DFT results

Zn7Sb in #187 by MACE-MPA-0 (machine-learned potential) (remark: without LO-TO splitting) -> maximum zone-center phonon frequency (no LO-TO splitting) 164 1/cm
CsRbK2BeAs2 in #160 by PBEsol (remark: without LO-TO splitting) -> maximum zone-center phonon frequency (no LO-TO splitting) 774 1/cm
LuH2Cl in #166, constrained to the LuH2Br lattice by optPBE-vdW (remark: without LO-TO splitting) -> maximum zone-center phonon frequency (no LO-TO splitting) 1264 1/cm
NiSn in P63/mmc, on the lattice of PtSn by BLYP (remark: doubtful: the result may have an error that comes from the set-up or the analysis; without LO-TO splitting) -> maximum zone-center phonon frequency (no LO-TO splitting) 153 1/cm
TiPtS2Se2 in #156, uniaxial [1-100] strain of -3% by rVV10 (remark: without LO-TO splitting) -> maximum zone-center phonon frequency (no LO-TO splitting) 321 1/cm
AgCuAl2Te4 in #82, under biaxial strain of +1% in the (100) plane by r2SCAN (remark: without LO-TO splitting) -> maximum zone-center phonon frequency (no LO-TO splitting) 317 1/cm
IrPt2Pd in P4/mmm, on the lattice of CoPt2Pd by r2SCAN (remark: without LO-TO splitting) -> maximum zone-center phonon frequency (no LO-TO splitting) 222 1/cm
TiZn6Rh in #225 by PBEsol (remark: without LO-TO splitting) -> maximum zone-center phonon frequency (no LO-TO splitting) 288 1/cm
MgPd3Pt2 in P-3m1 by EAM (force field) (remark: without LO-TO splitting) -> maximum zone-center phonon frequency (no LO-TO splitting) 362 1/cm
LaCuNiGe2 in #119 by PBEsol (remark: without LO-TO splitting) -> maximum zone-center phonon frequency (no LO-TO splitting) 238 1/cm
cubic calcium metagermanate perovskite in #221 by optB88-vdW (remark: doubtful: the result may have an error that comes from the set-up or the analysis; without LO-TO splitting) -> maximum zone-center phonon frequency (no LO-TO splitting) 662 1/cm
YNiCdSi2 in #119 by HSE06 (remark: without LO-TO splitting) -> maximum zone-center phonon frequency (no LO-TO splitting) 472 1/cm